pristine W(110), reaction Ru(EtCp)2 → C14H17Ru* + H* (by C-H scission; Ru(EtCp)2 = bis(ethylcyclopentadienyl)ruthenium) at a full inhibitor layer of aniline (bound by aniline → C6H6N* + ½ H2; 2.7 per nm²), less one molecule per cell,, A = 1.48 nm² per cell; r2SCAN+rVV10 (remark: a spectator ligand has slipped on or left its metal; an unconfirmed saddle); reacting C···H separation at the transition state: 1.66 Å; reacting H···W separation at the transition state: 1.79 Å; reacting C···W separation at the transition state: 2.17 Å
amorphous HfO2 with 6.7 OH per nm², reaction C6H4N3* + H2O → benzotriazole + OH* at a full inhibitor layer of benzotriazole (bound by benzotriazole + OH* → C6H4N3* + H2O; 4.2 per nm²), 1.19 nm² cell, gas at 10 Pa; transition-state theory on r2SCAN+rVV10 (remark: this method missed its lab check on layers' densities and losses; one patch of a glass that a learned potential made); Arrhenius activation energy of the reaction from the adsorbed state at 250 °C: 0.20 eV; log10 of the frequency factor for reaction of the adsorbed molecule in s⁻¹ at 250 °C: 12.4; log10 of the forward rate constant from the adsorbed state (s⁻¹) at 250 °C: 10.4; Arrhenius activation energy for product desorption into the gas phase at 250 °C: 0.96 eV; log10 of the pre-exponential of the product desorption step in s⁻¹ at 250 °C: 18.7; decadic logarithm of the rate constant for release of the gaseous product from the surface in s⁻¹ at 250 °C: 9.5
OH-terminated disordered RuO2 layer on Ru(0001) at 3.8 OH/nm², modelling native ruthenium oxide, reaction O-H* + Ru(EtCp)2 → O-Ru(EtCp)* + EtCpH (Ru(EtCp)2 = bis(ethylcyclopentadienyl)ruthenium) at a full inhibitor layer of acetylacetone (enol) (bound by Hacac + OH* → C5H7O2* + H2O; 2.5 per nm²), less one molecule per cell,, at a gas pressure of 10 Pa, in a 1.57 nm² simulation cell; transition-state theory on optB88-vdW//r2SCAN+rVV10 (remark: not checked against measurements; from a constrained structure, not a true saddle; its electronic state is in doubt; one patch of a glass that a learned potential made; with estimated vibrations); Arrhenius activation energy of the reaction from the adsorbed state at 250 °C: 2.17 eV; log10 of the forward rate constant from the adsorbed state (s⁻¹) at 250 °C: -8.3; log10(k_rev/s⁻¹) at 250 °C: 6.4; log10 of the reaction probability per surface collision at 250 °C: -12.8
pristine Cu(111), reaction CoCp(CO)2 → Co(C5H5)(CO)* + CO* (CoCp(CO)2 = dicarbonyl(cyclopentadienyl)cobalt) at a full inhibitor layer of acetic acid (bound by AcOH → C2H3O2* + ½ H2; 6.7 per nm²), less one molecule per cell,, at a gas pressure of 10 Pa, in a 1.48 nm² simulation cell; transition-state theory on r2SCAN+rVV10 (remark: not checked against measurements; the inhibitors move aside, over an unknown barrier; with estimated vibrations); log10 of the frequency factor for reaction of the adsorbed molecule in s⁻¹ at 250 °C: 12.6; log10 of the forward rate constant from the adsorbed state (s⁻¹) at 250 °C: -2.6
pristine Ru(10-10), HfCl4 adsorbed on a full inhibitor layer of (dimethylamino)trimethylsilane (bound by SiMe3(NMe2) → SiC5H14N* + ½ H2; 2.2 per nm²), A = 0.92 nm² per cell; transition-state theory on optB88-vdW//r2SCAN+rVV10 (remark: not checked against measurements; it binds more strongly between the inhibitors; its electronic state is in doubt; r2SCAN+rVV10's magnetism here may be an artefact; with estimated vibrations); Arrhenius parameter E_a of molecular desorption at 250 °C: 0.86 eV; decadic logarithm of the molecular desorption rate constant in s⁻¹ at 150 °C: 7.6; decadic logarithm of the molecular desorption rate constant in s⁻¹ at 250 °C: 9.6; decadic logarithm of the molecular desorption rate constant in s⁻¹ at 350 °C: 10.9
bare cubic-phase TaN(100) with a distortion, reaction Si(nPr)(OMe)3 → C6H15O3Si* + H* (by C-H scission, on the surface's metal atoms; Si(nPr)(OMe)3 = trimethoxy(propyl)silane), at a gas pressure of 10 Pa, in a 1.54 nm² simulation cell; transition-state theory on rev-vdW-DF2//r2SCAN+rVV10 (remark: this method missed its lab check on sticking probabilities; a structure isn't fully relaxed; assumes that the H is carried off; its electronic state is in doubt; the ideal slab's distortion is peculiar to this cell); log10 of the net rate per site in s⁻¹ at 150 °C, for this reaction in the absence of competing ones: -1.6; log10 of the net rate per site in s⁻¹ at 250 °C, for this reaction in the absence of competing ones: 0.9; log10 of the net rate per site in s⁻¹ at 350 °C, for this reaction in the absence of competing ones: 2.7; log10 of the net rate per site in s⁻¹ at 450 °C, for this reaction in the absence of competing ones: 3.7
pristine (100) surface of TiN, dicarbonyl(cyclopentadienyl)(ethyl)ruthenium adsorbed on a full inhibitor layer of acetylacetone (enol) (bound by Hacac → C5H7O2* + ½ H2; 3.4 per nm²), at a gas pressure of 10 Pa, in a 1.78 nm² simulation cell; transition-state theory on optB88-vdW//r2SCAN+rVV10 (remark: not checked against measurements; its electronic state is in doubt; with estimated vibrations); log10 of the equilibrium fractional coverage by the intact molecule at 250 °C, ignoring reactions: -8.5
amorphous MoO3 with 4.1 OH/nm² (model of the native oxide on Mo), reaction Ru(tmm)(CO)3 → Ru(tmm)(CO)2* + CO (Ru(tmm)(CO)3 = tricarbonyl(trimethylenemethane)ruthenium) at a full inhibitor layer of pyridine (bound by pyridine → C5H4N* + H*; 2.0 per nm²), at a gas pressure of 10 Pa, in a 1.46 nm² simulation cell; transition-state theory on r2SCAN+rVV10 (remark: not checked against measurements; a structure isn't fully relaxed; its electronic state is in doubt; one patch of a glass that a learned potential made; with estimated vibrations); Arrhenius activation energy of the reaction from the adsorbed state at 250 °C: 1.78 eV; log10 of the frequency factor for reaction of the adsorbed molecule in s⁻¹ at 250 °C: 14.0; log10 of the forward rate constant from the adsorbed state (s⁻¹) at 250 °C: -3.1
AlN(0001), with NH2 on three in four of the top Al atoms and NH3 on the rest, carrying the product of N-H* + MoOF4 → N-MoOF3* + HF, reaction MoOF3* + H2 → MoHF3(OH)*, 1.00 nm² cell, gas at 10 Pa; transition-state theory on ωB97M-V//r2SCAN+rVV10 (remark: not checked against measurements; the adsorbed and transition states count from slightly different forms of the surface; the polar slab has an unscreened field; the precursor's own reaction is doubtful; the product can fall back, so it assumes a further step that takes 1 s; the reference surface relaxed to a lower form; with estimated vibrations); log10 of the net rate per site in s⁻¹ at 150 °C, for this reaction in the absence of competing ones: -20.8; log10 of the net rate per site in s⁻¹ at 250 °C, for this reaction in the absence of competing ones: -18.6; log10 of the net rate per site in s⁻¹ at 350 °C, for this reaction in the absence of competing ones: -17.5; log10 of the net rate per site in s⁻¹ at 450 °C, for this reaction in the absence of competing ones: -16.8
β-Si3N4(0001) with 6.0 OH and 6.0 NH per nm², carrying the product of O-H* + Ru(EtCp)(NC4H4) → O-Ru(EtCp)* + pyrrole, reaction Ru(EtCp)* + H2 → RuH* + EtCpH, A = 1.50 nm² per cell; r2SCAN+rVV10 (remark: other bonds change too; the slab has a lower form); Ru–H bond length of the newly formed bond in the product: 1.62 Å
bare WC(0001), ending in W, reaction [C6H6N]* + Ru(tmm)(CO)3 → [C6H6N]Ru(tmm)(CO)2* + CO (Ru(tmm)(CO)3 = tricarbonyl(trimethylenemethane)ruthenium) at a full inhibitor layer of aniline (bound by aniline → C6H6N* + ½ H2; 3.4 per nm²), less one molecule per cell,, 0.88 nm² cell; rev-vdW-DF2//r2SCAN+rVV10 (remark: not checked against measurements; from a constrained structure, not a true saddle; the layer has a lower form); transition-state energy relative to the separated reactants: 0.82 eV; activation barrier relative to the adsorbed state: 2.42 eV
NH2/OH/NH-terminated amorphous Si2N2O (1.7, 3.4 and 3.4 groups/nm², respectively), reaction Ru(PhEt)(Et-chd) → Ru(PhEt)* + Et-chd (Ru(PhEt)(Et-chd) = (1-ethyl-1,4-cyclohexadiene)(ethylbenzene)ruthenium), A = 1.18 nm² per cell; HSE06-D3(BJ)//r2SCAN+rVV10 (remark: r2SCAN+rVV10 missed its lab check on barriers; a lower path may exist; from a constrained structure, not a true saddle; its edge-sharing tetrahedra may be unusually reactive; one patch of a glass that a learned potential made; the slab has a lower form); activation barrier relative to the adsorbed state: 2.52 eV; transition-state energy relative to the separated reactants: 1.44 eV
pristine Ir(111), reaction HfCp(NMe2)3 → Hf(NMe2)3* + C5H5* (HfCp(NMe2)3 = (cyclopentadienyl)tris(dimethylamido)hafnium), at a gas pressure of 10 Pa, in a 1.02 nm² simulation cell; transition-state theory on r2SCAN+rVV10 (remark: this method missed its lab check on sticking probabilities; crowded by its periodic images; the adsorbed molecule has a nearly broken bond; with estimated vibrations); log10 of the frequency factor for reaction of the adsorbed molecule in s⁻¹ at 250 °C: 13.4; log10 of the forward rate constant from the adsorbed state (s⁻¹) at 250 °C: -4.7
a-SiO2 slab with 4.1 surface OH per nm², reaction O-H* + Ru(tmm)(CO)3 → O-Ru(CO)3(tmm·H)* (Ru(tmm)(CO)3 = tricarbonyl(trimethylenemethane)ruthenium) at a full inhibitor layer of phenylphosphonic acid (bound by PhPO3H2 + OH* → PC6H6O3* + H2O; 3.4 per nm²), at a gas pressure of 10 Pa, in a 1.45 nm² simulation cell; transition-state theory on rev-vdW-DF2//r2SCAN+rVV10 (remark: not checked against measurements; a surface atom is drawn up, over an unknown barrier; from a constrained structure, not a true saddle; one patch of a glass that a learned potential made; the slab has a lower form; with estimated vibrations); log10 of the forward rate constant from the adsorbed state (s⁻¹) at 250 °C: -36.6
hydroxyl-covered hexagonal La2O3(0001) (OH coverage 10.0 nm⁻²), tetrakis(dimethylamido)hafnium adsorbed, at a gas pressure of 10 Pa, in a 1.20 nm² simulation cell; transition-state theory on HSE06-D3(BJ)//r2SCAN+rVV10 (remark: not checked against measurements; includes a rearrangement of the surface; the slab has a lower form; the surface has many forms, and lower ones may exist); log10 of the equilibrium fractional coverage by the intact molecule at 250 °C, ignoring reactions: -0.3
pristine Co(0001), dicarbonyl(cyclopentadienyl)cobalt adsorbed on a full inhibitor layer of (dimethylamino)trimethylsilane (bound by SiMe3(NMe2) → SiC5H14N* + ½ H2; 2.0 per nm²), A = 1.47 nm² per cell; transition-state theory on r2SCAN+rVV10 (remark: not checked against measurements; with estimated vibrations); Arrhenius parameter E_a of molecular desorption at 250 °C: 1.78 eV; log10 of the desorption prefactor of the molecularly adsorbed species in s⁻¹ at 250 °C: 18.7; decadic logarithm of the molecular desorption rate constant in s⁻¹ at 150 °C: -2.6; decadic logarithm of the molecular desorption rate constant in s⁻¹ at 250 °C: 1.5; decadic logarithm of the molecular desorption rate constant in s⁻¹ at 350 °C: 4.3